Relaxed structures from a DFT study of Al at the coincidence interface of Mo(110) with two sheets of graphene

They can include metastable forms and reference structures, such as a clean host or a free molecule. Learned potentials proposed many of the starting structures, and made any amorphous part.

A periodic cell (1 Al and 127 Mo atoms), relaxed in r2SCAN+rVV10:
128
Lattice="12.5754 0 0 0 12.5754 0 0 0 12.5754" pbc="T T T"
Al 0 0.001 -0.001
Mo 3.103 0.001 0
Mo 6.287 0.001 0
Mo 9.471 0 -0.001
Mo -0.001 3.103 0
Mo 3.147 3.148 -0.001
Mo 6.287 3.143 0
Mo 9.427 3.148 0
Mo 0 6.288 0
Mo 3.142 6.288 0
Mo 6.287 6.288 0
Mo 9.432 6.288 0
Mo 3.148 9.429 -0.001
Mo 6.288 9.434 0
Mo 9.428 9.428 0
Mo 0 9.473 0
Mo 1.588 1.589 1.588
Mo 4.718 1.572 1.57
Mo 7.856 1.571 1.57
Mo 10.986 1.591 1.589
Mo 1.57 4.719 1.569
Mo 4.714 4.715 1.572
Mo 7.861 4.714 1.571
Mo 11.005 4.719 1.57
Mo 1.57 7.858 1.569
Mo 4.714 7.862 1.572
Mo 7.862 7.862 1.571
Mo 11.004 7.858 1.57
Mo 1.59 10.987 1.588
Mo 4.719 11.007 1.569
Mo 7.857 11.005 1.57
Mo 10.986 10.986 1.59
Mo -0.001 0.001 3.103
Mo 3.147 0.001 3.148
Mo 6.287 0.001 3.141
Mo 9.427 0.001 3.147
Mo 0 3.148 3.147
Mo 3.142 3.143 3.141
Mo 6.287 3.143 3.142
Mo 9.433 3.143 3.143
Mo 0 6.288 3.142
Mo 3.142 6.289 3.141
Mo 6.287 6.288 3.148
Mo 9.434 6.288 3.142
Mo 0 9.429 3.147
Mo 3.142 9.434 3.141
Mo 6.287 9.434 3.141
Mo 9.433 9.434 3.142
Mo 1.57 1.571 4.717
Mo 4.713 1.573 4.713
Mo 7.862 1.572 4.713
Mo 11.005 1.571 4.718
Mo 1.571 4.715 4.713
Mo 4.716 4.718 4.716
Mo 7.857 4.718 4.716
Mo 11.003 4.715 4.713
Mo 1.572 7.862 4.713
Mo 4.717 7.859 4.716
Mo 7.858 7.86 4.716
Mo 11.004 7.862 4.713
Mo 1.57 11.006 4.718
Mo 4.713 11.004 4.713
Mo 7.861 11.005 4.714
Mo 11.005 11.005 4.719
Mo 0 0 6.287
Mo 3.141 0 6.288
Mo 6.287 0 6.287
Mo 9.434 0.001 6.287
Mo 0 3.143 6.287
Mo 3.141 3.142 6.287
Mo 6.287 3.149 6.288
Mo 9.433 3.142 6.288
Mo 0 6.288 6.287
Mo 3.148 6.288 6.287
Mo 6.287 6.288 6.287
Mo 9.426 6.288 6.288
Mo 0 9.434 6.288
Mo 3.141 9.434 6.287
Mo 6.288 9.427 6.287
Mo 9.433 9.434 6.287
Mo 1.57 1.571 7.856
Mo 4.713 1.571 7.861
Mo 7.861 1.572 7.861
Mo 11.005 1.571 7.856
Mo 1.571 4.715 7.862
Mo 4.716 4.717 7.858
Mo 7.858 4.717 7.858
Mo 11.003 4.714 7.861
Mo 1.572 7.861 7.861
Mo 4.717 7.859 7.858
Mo 7.859 7.858 7.858
Mo 11.003 7.862 7.862
Mo 1.57 11.005 7.857
Mo 4.713 11.004 7.861
Mo 7.862 11.004 7.861
Mo 11.005 11.005 7.857
Mo 3.148 0 9.428
Mo 6.288 0.001 9.434
Mo 9.427 0 9.427
Mo -0.001 3.148 9.428
Mo 3.142 3.142 9.433
Mo 6.287 3.142 9.434
Mo 9.433 3.142 9.433
Mo -0.001 6.288 9.433
Mo 3.141 6.288 9.433
Mo 6.287 6.288 9.427
Mo 9.433 6.288 9.434
Mo -0.001 9.428 9.428
Mo 3.142 9.433 9.432
Mo 6.288 9.434 9.433
Mo 9.433 9.433 9.433
Mo 0 0 9.472
Mo 1.589 1.59 10.985
Mo 4.718 1.571 11.005
Mo 7.856 1.57 11.006
Mo 10.985 1.589 10.987
Mo 1.57 4.719 11.004
Mo 4.713 4.714 11.004
Mo 7.861 4.714 11.003
Mo 11.005 4.718 11.005
Mo 1.569 7.857 11.005
Mo 4.714 7.862 11.003
Mo 7.861 7.861 11.003
Mo 11.005 7.858 11.006
Mo 1.589 10.985 10.986
Mo 4.718 11.005 11.004
Mo 7.857 11.005 11.005
Mo 10.986 10.987 10.986

A periodic cell (1 Al and 128 Mo atoms), relaxed in r2SCAN+rVV10:
129
Lattice="12.5754 0 0 0 12.5754 0 0 0 12.5754" pbc="T T T"
Al 7.361 5.225 1.07
Mo 11.023 1.551 1.517
Mo 4.671 4.745 1.539
Mo 7.831 7.906 1.539
Mo 7.857 1.514 1.565
Mo 1.576 1.578 1.555
Mo 4.701 1.585 1.553
Mo 1.572 4.726 1.555
Mo 11.054 4.717 1.562
Mo 1.546 7.872 1.552
Mo 4.659 7.916 1.553
Mo 10.99 7.873 1.551
Mo 1.561 11.013 1.554
Mo 4.703 11.029 1.552
Mo 7.848 11.002 1.556
Mo 10.996 10.999 1.556
Mo 8.645 3.92 2.345
Mo 3.148 0.009 3.125
Mo 6.274 0.003 3.129
Mo 0.041 3.139 3.139
Mo 3.128 3.155 3.128
Mo 6.211 3.157 3.129
Mo 3.119 6.303 3.119
Mo 6.251 6.327 3.124
Mo 12.572 6.3 3.125
Mo 9.417 6.361 3.122
Mo 3.132 9.443 3.124
Mo 9.422 9.446 3.127
Mo 12.565 9.428 3.126
Mo 6.272 9.457 3.118
Mo 0.033 12.542 3.118
Mo 9.437 12.533 3.143
Mo 9.942 2.635 3.656
Mo 7.809 1.548 4.734
Mo 1.619 1.566 4.715
Mo 4.704 1.582 4.701
Mo 1.576 4.725 4.702
Mo 4.7 4.728 4.699
Mo 11.025 4.769 4.729
Mo 1.565 7.862 4.695
Mo 4.706 7.867 4.685
Mo 7.845 7.873 4.696
Mo 10.993 7.871 4.699
Mo 1.587 10.988 4.704
Mo 4.713 11.008 4.694
Mo 7.85 10.998 4.704
Mo 11.009 10.955 4.714
Mo 7.856 4.718 4.76
Mo 11.271 1.3 4.974
Mo 3.157 0.001 6.28
Mo 6.275 0.013 6.268
Mo 9.433 3.14 6.324
Mo 0.029 3.161 6.31
Mo 3.146 3.156 6.271
Mo 6.273 3.154 6.281
Mo 3.133 6.298 6.262
Mo 6.275 6.3 6.257
Mo 9.42 6.301 6.278
Mo 12.561 6.299 6.267
Mo 3.138 9.437 6.264
Mo 6.276 9.443 6.26
Mo 9.418 9.428 6.272
Mo 12.572 9.418 6.28
Mo 9.413 12.542 6.312
Mo 0.085 12.489 6.367
Mo 4.711 1.587 7.848
Mo 1.56 4.724 7.842
Mo 4.702 4.729 7.831
Mo 1.555 7.86 7.839
Mo 4.697 7.877 7.817
Mo 7.845 7.872 7.829
Mo 10.988 7.863 7.848
Mo 4.716 11.018 7.839
Mo 7.849 11.013 7.844
Mo 1.586 1.576 7.868
Mo 7.848 1.578 7.859
Mo 11.007 1.566 7.899
Mo 7.847 4.726 7.853
Mo 10.995 4.725 7.857
Mo 1.59 10.986 7.871
Mo 10.999 10.987 7.868
Mo 3.137 0.016 9.419
Mo 6.276 0.021 9.416
Mo 9.418 0.009 9.43
Mo 12.574 0.002 9.439
Mo 3.131 3.158 9.414
Mo 6.272 3.164 9.404
Mo 9.42 3.154 9.41
Mo 12.564 3.156 9.427
Mo 3.108 6.305 9.393
Mo 6.258 6.318 9.363
Mo 9.411 6.304 9.4
Mo 12.553 6.299 9.414
Mo 9.415 9.443 9.414
Mo 12.556 9.437 9.419
Mo 3.115 9.458 9.398
Mo 6.27 9.466 9.393
Mo 4.659 4.73 10.943
Mo 4.63 7.943 10.914
Mo 7.845 7.915 10.944
Mo 1.566 1.588 10.993
Mo 4.707 1.599 10.99
Mo 7.845 1.583 10.985
Mo 10.993 1.58 10.983
Mo 1.547 4.73 10.985
Mo 7.83 4.743 10.953
Mo 10.991 4.729 10.981
Mo 1.534 7.877 10.98
Mo 10.977 7.866 10.99
Mo 1.556 11.018 10.998
Mo 4.696 11.04 10.98
Mo 7.844 11.027 10.985
Mo 10.986 11.008 10.995
Mo 6.042 6.53 12.328
Mo 6.257 3.163 12.539
Mo 9.421 3.155 12.49
Mo 3.079 6.317 12.541
Mo 9.415 6.323 12.532
Mo 6.258 9.496 12.541
Mo 3.133 0.023 12.558
Mo 6.275 0.026 12.558
Mo 9.421 0.002 12.557
Mo 12.561 0.014 12.556
Mo 3.121 3.164 12.554
Mo 12.573 3.154 12.554
Mo 12.549 6.299 12.557
Mo 12.552 9.442 12.558
Mo 3.109 9.466 12.554
Mo 9.412 9.455 12.553

A periodic cell (1 Al, 88 C and 95 Mo atoms), relaxed in r2SCAN+rVV10 with the first 60 atoms held:
184
Lattice="1.8149 10.2666 0 -9.9819 5.1333 0 1.5356 -0.8638 19.158" pbc="T T T"
C -5.473 10.73 13.515
C -4.086 11.024 13.556
C -4.894 8.398 13.664
C -3.52 8.694 13.7
C -5.863 9.403 13.68
C -3.122 10.023 13.72
C -6.438 11.729 13.681
C -6.036 13.057 13.738
C -4.665 13.352 13.743
C -3.699 12.345 13.768
C -5.284 7.086 13.942
C -6.088 4.4 14.004
C 2.191 6.304 14.019
C -2.564 7.698 13.98
C -7.204 9.109 14.049
C -6.99 14.052 14.034
C -4.173 2.376 14.132
C -4.732 4.732 14.127
C -8.411 5.111 14.133
C -7.046 5.419 14.098
C -4.325 6.07 14.054
C -2.96 6.374 14.087
C -6.639 6.76 14.107
C -1.772 10.313 14.091
C 1.794 4.966 14.169
C 1.209 7.289 14.19
C -7.604 7.77 14.231
C -1.184 7.99 14.183
C 1.611 8.627 14.218
C -0.783 9.33 14.216
C 0.599 0.989 14.321
C -1.795 1.696 14.327
C 0.995 2.318 14.279
C -3.769 3.719 14.279
C -2.386 4.034 14.284
C 0.403 4.657 14.289
C -1.989 5.363 14.285
C -0.193 6.996 14.263
C 0.618 9.624 14.3
C -1.373 11.651 14.26
C -0.797 0.695 14.408
C -1.396 3.029 14.396
C 0.005 3.324 14.389
C -0.593 5.658 14.356
Mo -6.158 7.075 16.447
Mo 1.085 1.962 16.542
Mo -7.962 4.524 16.469
Mo -5.227 4.489 16.457
Mo -2.489 4.467 16.54
Mo -3.43 7.044 16.461
Mo 2.043 7.047 16.482
Mo -0.707 7.073 16.534
Mo -7.042 9.609 16.457
Mo -4.327 9.641 16.536
Mo -1.64 9.649 16.503
Mo 1.114 9.608 16.546
Mo -5.235 12.199 16.531
Mo -2.529 12.222 16.48
Mo -1.604 1.899 16.568
Mo 0.206 4.518 16.552
Mo -3.146 2.8 1.747
Mo -0.413 2.795 1.742
Mo -9.492 5.361 1.736
Mo -6.776 5.368 1.728
Mo -4.063 5.369 1.736
Mo -1.318 5.361 1.75
Mo -7.68 7.93 1.727
Mo -4.964 7.937 1.731
Mo -2.232 7.922 1.738
Mo 0.488 7.935 1.744
Mo -8.582 10.502 1.73
Mo -5.868 10.497 1.729
Mo -3.141 10.494 1.742
Mo -0.422 10.499 1.748
Mo -6.77 13.067 1.727
Mo -4.061 13.068 1.735
Mo -4.959 11.785 3.947
Mo -1.326 1.516 3.957
Mo -7.687 4.091 3.969
Mo -4.948 4.083 3.968
Mo -2.24 4.09 3.958
Mo 0.487 4.078 3.963
Mo -8.582 6.642 3.954
Mo -5.866 6.653 3.951
Mo -3.132 6.652 3.963
Mo -0.418 6.652 3.971
Mo -6.781 9.216 3.954
Mo -4.038 9.213 3.955
Mo -1.318 9.216 3.97
Mo 1.404 9.213 3.954
Mo -7.688 11.783 3.958
Mo -2.239 11.792 3.954
Mo -0.398 2.82 6.146
Mo -4.953 7.929 6.149
Mo -5.863 10.505 6.129
Mo -0.422 10.474 6.144
Mo 0.459 0.25 6.232
Mo -3.095 2.793 6.222
Mo -6.767 5.368 6.179
Mo -4.056 5.377 6.181
Mo -1.339 5.368 6.212
Mo 1.373 5.37 6.189
Mo -7.688 7.917 6.173
Mo -2.229 7.918 6.215
Mo 0.496 7.936 6.221
Mo -3.128 10.515 6.16
Mo -6.772 13.072 6.157
Mo -4.039 13.087 6.17
Al -1.328 1.511 8.293
Mo -2.24 4.111 8.314
Mo -5.852 6.637 8.315
Mo -6.77 9.193 8.293
Mo -4.067 9.257 8.293
Mo -7.659 11.716 8.322
Mo -4.965 11.825 8.284
Mo -7.688 4.105 8.353
Mo -4.924 4.071 8.36
Mo 0.467 4.055 8.389
Mo -8.569 6.647 8.379
Mo -0.406 6.646 8.418
Mo -3.117 6.718 8.385
Mo 1.407 9.159 8.401
Mo -1.308 9.283 8.381
Mo -2.248 11.782 8.352
C -6.525 10.411 10.423
C -5.118 10.705 10.426
C -5.927 8.074 10.459
C -4.526 8.373 10.512
C -6.927 9.074 10.532
C -4.123 9.7 10.526
C -4.717 12.035 10.521
C -5.718 13.04 10.494
C -7.139 4.11 10.61
C 1.09 5.962 10.588
C -6.331 6.737 10.585
C -2.732 10.019 10.554
C -7.511 11.418 10.57
C -3.32 12.344 10.621
C -7.114 12.753 10.571
C -5.733 4.402 10.657
C -5.334 5.743 10.656
C 0.131 6.981 10.706
C -3.549 7.36 10.687
C -2.181 7.666 10.7
C -8.316 8.759 10.693
C -1.767 9.01 10.701
C -2.327 11.358 10.748
C -4.746 3.415 10.796
C 0.685 4.619 10.779
C -8.126 5.106 10.783
C -3.949 6.035 10.805
C -7.728 6.442 10.752
C -1.227 6.642 10.809
C 0.542 8.321 10.813
C 1.904 8.629 10.82
C 1.27 2.294 10.92
C -0.416 9.337 10.931
C 2.301 9.948 11.02
C -3.392 3.706 11.14
C -0.656 4.322 11.141
C -2.992 5.036 11.098
C -1.623 5.33 11.104
C -1.001 11.643 11.197
C -0.467 0.667 11.334
C -0.069 2.001 11.315
C -0.033 10.637 11.274
C -2.431 2.706 11.364
C -1.044 3.005 11.395
Mo -6.164 3.217 18.647
Mo -7.048 5.78 18.641
Mo -4.333 5.789 18.637
Mo -5.22 8.354 18.638
Mo 0.213 0.648 18.707
Mo -3.445 3.213 18.68
Mo -0.699 3.218 18.719
Mo 2.048 3.225 18.671
Mo -1.608 5.784 18.703
Mo 1.136 5.792 18.669
Mo -2.514 8.337 18.668
Mo 0.206 8.346 18.681
Mo 2.924 8.355 18.672
Mo -6.144 10.931 18.654
Mo -3.432 10.906 18.663
Mo -0.723 10.903 18.688

A periodic cell (1 Al, 88 C and 95 Mo atoms), relaxed in r2SCAN+rVV10 with the first 60 atoms held:
184
Lattice="1.8149 10.2666 0 -9.9819 5.1333 0 1.5356 -0.8638 19.158" pbc="T T T"
C -5.473 10.73 13.515
C -4.086 11.024 13.556
C -4.894 8.398 13.664
C -3.52 8.694 13.7
C -5.863 9.403 13.68
C -3.122 10.023 13.72
C -6.438 11.729 13.681
C -6.036 13.057 13.738
C -4.665 13.352 13.743
C -3.699 12.345 13.768
C -5.284 7.086 13.942
C -6.088 4.4 14.004
C 2.191 6.304 14.019
C -2.564 7.698 13.98
C -7.204 9.109 14.049
C -6.99 14.052 14.034
C -4.173 2.376 14.132
C -4.732 4.732 14.127
C -8.411 5.111 14.133
C -7.046 5.419 14.098
C -4.325 6.07 14.054
C -2.96 6.374 14.087
C -6.639 6.76 14.107
C -1.772 10.313 14.091
C 1.794 4.966 14.169
C 1.209 7.289 14.19
C -7.604 7.77 14.231
C -1.184 7.99 14.183
C 1.611 8.627 14.218
C -0.783 9.33 14.216
C 0.599 0.989 14.321
C -1.795 1.696 14.327
C 0.995 2.318 14.279
C -3.769 3.719 14.279
C -2.386 4.034 14.284
C 0.403 4.657 14.289
C -1.989 5.363 14.285
C -0.193 6.996 14.263
C 0.618 9.624 14.3
C -1.373 11.651 14.26
C -0.797 0.695 14.408
C -1.396 3.029 14.396
C 0.005 3.324 14.389
C -0.593 5.658 14.356
Mo -6.158 7.075 16.447
Mo 1.085 1.962 16.542
Mo -7.962 4.524 16.469
Mo -5.227 4.489 16.457
Mo -2.489 4.467 16.54
Mo -3.43 7.044 16.461
Mo 2.043 7.047 16.482
Mo -0.707 7.073 16.534
Mo -7.042 9.609 16.457
Mo -4.327 9.641 16.536
Mo -1.64 9.649 16.503
Mo 1.114 9.608 16.546
Mo -5.235 12.199 16.531
Mo -2.529 12.222 16.48
Mo -1.604 1.899 16.568
Mo 0.206 4.518 16.552
Mo -0.41 2.794 1.738
Mo -9.485 5.362 1.732
Mo -6.782 5.372 1.728
Mo -4.056 5.369 1.74
Mo -1.32 5.364 1.747
Mo -7.672 7.926 1.726
Mo -4.965 7.934 1.728
Mo -2.226 7.923 1.748
Mo 0.493 7.935 1.735
Mo -8.586 10.499 1.737
Mo -5.869 10.499 1.729
Mo -3.144 10.491 1.736
Mo -6.771 13.064 1.73
Mo -4.052 13.065 1.736
Mo -3.143 2.799 1.751
Mo -0.424 10.501 1.75
Mo -1.313 1.508 3.959
Mo -7.68 4.084 3.954
Mo -4.963 4.095 3.952
Mo -2.226 4.083 3.954
Mo 0.5 4.074 3.954
Mo -5.859 6.647 3.967
Mo -0.418 6.646 3.973
Mo -8.595 6.654 3.972
Mo -3.147 6.652 3.954
Mo -6.771 9.215 3.951
Mo -4.038 9.216 3.954
Mo -1.318 9.21 3.969
Mo 1.392 9.213 3.963
Mo -7.688 11.786 3.961
Mo -4.951 11.786 3.951
Mo -2.229 11.789 3.963
Mo -3.155 2.789 6.132
Mo -1.313 5.395 6.15
Mo -5.865 10.499 6.131
Mo 0.501 0.223 6.194
Mo -0.451 2.81 6.232
Mo -6.779 5.37 6.18
Mo -4.016 5.352 6.217
Mo 1.388 5.355 6.178
Mo -7.687 7.919 6.182
Mo -4.955 7.931 6.154
Mo -2.23 7.93 6.21
Mo 0.495 7.948 6.227
Mo -3.113 10.503 6.171
Mo -0.394 10.5 6.203
Mo -6.776 13.074 6.158
Mo -4.04 13.091 6.165
Mo -1.311 1.485 8.306
Mo -7.692 4.117 8.331
Al -2.216 4.086 8.285
Mo -5.857 6.647 8.339
Mo -6.751 9.196 8.301
Mo -4.055 9.292 8.3
Mo -7.655 11.75 8.317
Mo -4.945 11.824 8.282
Mo -4.96 4.096 8.361
Mo 0.524 4.085 8.381
Mo -0.445 6.583 8.403
Mo -8.61 6.673 8.391
Mo -3.148 6.701 8.4
Mo 1.365 9.144 8.403
Mo -1.336 9.224 8.393
Mo -2.195 11.821 8.36
C -6.504 10.338 10.45
C -5.097 10.631 10.406
C -5.906 8.003 10.476
C -4.504 8.294 10.515
C -4.105 9.625 10.528
C -2.718 9.947 10.519
C -4.694 11.968 10.504
C -5.695 12.969 10.47
C -7.108 4.039 10.587
C 1.107 5.891 10.65
C -6.301 6.667 10.601
C -6.905 9.008 10.556
C -7.493 11.344 10.576
C -3.298 12.282 10.62
C -7.092 12.673 10.557
C -5.704 4.332 10.684
C -8.098 5.033 10.734
C -5.306 5.669 10.693
C -7.702 6.373 10.717
C -3.532 7.281 10.725
C -2.164 7.589 10.727
C -8.296 8.697 10.707
C -1.754 8.934 10.663
C -2.312 11.292 10.708
C -4.715 3.349 10.83
C 0.701 4.554 10.834
C 0.145 6.903 10.755
C 0.559 8.245 10.778
C 1.922 8.552 10.776
C -0.397 9.27 10.819
C 1.299 2.227 10.893
C -3.925 5.96 10.891
C -1.212 6.574 10.912
C 2.325 9.874 10.937
C -0.006 10.583 11.122
C -0.974 11.59 11.096
C -0.448 0.603 11.206
C -0.05 1.936 11.241
C -3.378 3.644 11.241
C -0.635 4.267 11.239
C -2.98 4.974 11.248
C -1.605 5.275 11.253
C -2.409 2.641 11.363
C -1.021 2.939 11.404
Mo -6.16 3.218 18.647
Mo -7.05 5.778 18.64
Mo -4.329 5.79 18.636
Mo -5.225 8.351 18.641
Mo -6.139 10.931 18.649
Mo 0.215 0.648 18.708
Mo -3.447 3.211 18.681
Mo -0.698 3.217 18.718
Mo 2.05 3.225 18.672
Mo -1.608 5.785 18.7
Mo 1.135 5.791 18.674
Mo -2.51 8.338 18.674
Mo 0.207 8.346 18.676
Mo 2.923 8.355 18.675
Mo -3.436 10.902 18.661
Mo -0.722 10.904 18.686

A periodic cell (1 Al, 88 C and 95 Mo atoms), relaxed in r2SCAN+rVV10 with the first 60 atoms held:
184
Lattice="1.8149 10.2666 0 -9.9819 5.1333 0 1.5356 -0.8638 19.158" pbc="T T T"
C -5.473 10.73 13.515
C -4.086 11.024 13.556
C -4.894 8.398 13.664
C -3.52 8.694 13.7
C -5.863 9.403 13.68
C -3.122 10.023 13.72
C -6.438 11.729 13.681
C -6.036 13.057 13.738
C -4.665 13.352 13.743
C -3.699 12.345 13.768
C -5.284 7.086 13.942
C -6.088 4.4 14.004
C 2.191 6.304 14.019
C -2.564 7.698 13.98
C -7.204 9.109 14.049
C -6.99 14.052 14.034
C -4.173 2.376 14.132
C -4.732 4.732 14.127
C -8.411 5.111 14.133
C -7.046 5.419 14.098
C -4.325 6.07 14.054
C -2.96 6.374 14.087
C -6.639 6.76 14.107
C -1.772 10.313 14.091
C 1.794 4.966 14.169
C 1.209 7.289 14.19
C -7.604 7.77 14.231
C -1.184 7.99 14.183
C 1.611 8.627 14.218
C -0.783 9.33 14.216
C 0.599 0.989 14.321
C -1.795 1.696 14.327
C 0.995 2.318 14.279
C -3.769 3.719 14.279
C -2.386 4.034 14.284
C 0.403 4.657 14.289
C -1.989 5.363 14.285
C -0.193 6.996 14.263
C 0.618 9.624 14.3
C -1.373 11.651 14.26
C -0.797 0.695 14.408
C -1.396 3.029 14.396
C 0.005 3.324 14.389
C -0.593 5.658 14.356
Mo -6.158 7.075 16.447
Mo 1.085 1.962 16.542
Mo -7.962 4.524 16.469
Mo -5.227 4.489 16.457
Mo -2.489 4.467 16.54
Mo -3.43 7.044 16.461
Mo 2.043 7.047 16.482
Mo -0.707 7.073 16.534
Mo -7.042 9.609 16.457
Mo -4.327 9.641 16.536
Mo -1.64 9.649 16.503
Mo 1.114 9.608 16.546
Mo -5.235 12.199 16.531
Mo -2.529 12.222 16.48
Mo -1.604 1.899 16.568
Mo 0.206 4.518 16.552
Mo -3.152 2.804 1.745
Mo -0.411 2.798 1.741
Mo -9.494 5.367 1.735
Mo -6.783 5.376 1.727
Mo -4.059 5.376 1.739
Mo -1.323 5.366 1.738
Mo -7.677 7.937 1.723
Mo -4.963 7.94 1.731
Mo -2.228 7.931 1.745
Mo 0.491 7.936 1.74
Mo -8.586 10.507 1.739
Mo -5.867 10.504 1.725
Mo -3.148 10.501 1.738
Mo -0.423 10.505 1.743
Mo -6.773 13.07 1.73
Mo -4.054 13.069 1.736
Mo -7.676 4.085 3.949
Mo -4.05 9.223 3.949
Mo 1.392 9.225 3.946
Mo -1.334 1.533 3.958
Mo -4.959 4.096 3.953
Mo -2.227 4.096 3.966
Mo 0.485 4.095 3.965
Mo -8.592 6.654 3.958
Mo -5.874 6.658 3.954
Mo -3.131 6.654 3.962
Mo -0.414 6.659 3.971
Mo -6.784 9.222 3.954
Mo -1.331 9.23 3.954
Mo -7.673 11.788 3.95
Mo -4.963 11.795 3.961
Mo -2.225 11.79 3.971
Mo 0.512 0.259 6.134
Mo -4.957 7.943 6.137
Mo 0.476 7.915 6.145
Mo -5.869 10.511 6.142
Mo -3.145 2.83 6.19
Mo -0.437 2.81 6.204
Mo -6.776 5.364 6.171
Mo -4.048 5.374 6.169
Mo -1.336 5.365 6.23
Mo 1.387 5.378 6.2
Mo -7.708 7.943 6.177
Mo -2.23 7.947 6.182
Mo -3.131 10.525 6.169
Mo -0.381 10.501 6.219
Mo -6.8 13.095 6.199
Mo -4.033 13.084 6.17
Mo -1.344 1.556 8.297
Mo -4.936 4.073 8.331
Mo -5.881 6.642 8.298
Mo -3.159 6.691 8.337
Mo -6.77 9.173 8.301
Al 1.374 9.233 8.266
Mo -4.075 9.257 8.294
Mo -4.954 11.815 8.305
Mo -7.666 4.093 8.362
Mo 0.495 4.104 8.404
Mo -2.201 4.163 8.392
Mo -8.629 6.637 8.378
Mo -0.372 6.732 8.402
Mo -1.364 9.226 8.365
Mo -7.663 11.765 8.387
Mo -2.199 11.766 8.37
C -5.794 7.927 10.428
C -4.987 10.555 10.422
C -5.199 5.592 10.53
C -6.199 6.59 10.542
C -4.389 8.223 10.472
C -6.787 8.932 10.538
C -3.988 9.551 10.53
C -6.39 10.266 10.47
C -4.594 11.892 10.532
C -7.01 3.962 10.643
C -5.603 4.253 10.6
C -3.805 5.889 10.629
C -3.403 7.215 10.609
C -8.175 8.61 10.584
C -2.593 9.864 10.598
C -3.195 12.189 10.642
C -5.595 12.894 10.577
C -4.615 3.262 10.736
C 0.835 4.483 10.701
C 1.242 5.832 10.682
C -7.594 6.283 10.691
C -2.024 7.527 10.661
C -7.367 11.277 10.658
C -7.997 4.947 10.829
C -1.066 6.513 10.791
C -8.578 7.272 10.796
C -1.611 8.868 10.763
C -2.205 11.203 10.787
C -6.982 12.607 10.764
C -0.518 4.16 10.932
C -2.84 4.876 10.858
C -1.477 5.178 10.889
C 0.293 6.847 10.881
C -3.247 3.554 10.988
C 0.062 1.844 11.172
C -2.288 2.558 11.24
C -0.908 2.849 11.218
C 0.689 8.152 11.184
C 2.057 8.455 11.158
C -0.278 9.162 11.154
C 2.457 9.78 11.203
C -0.864 11.492 11.175
C 0.104 10.487 11.338
C -0.325 0.516 11.356
Mo -6.161 3.219 18.647
Mo -7.049 5.782 18.639
Mo -4.329 5.793 18.634
Mo -5.224 8.356 18.642
Mo 0.212 0.652 18.707
Mo -3.448 3.214 18.679
Mo -0.698 3.221 18.722
Mo 2.049 3.227 18.666
Mo -1.611 5.787 18.696
Mo 1.135 5.795 18.673
Mo -2.51 8.342 18.671
Mo 0.205 8.348 18.681
Mo 2.924 8.358 18.671
Mo -6.142 10.932 18.651
Mo -3.435 10.907 18.662
Mo -0.721 10.907 18.687
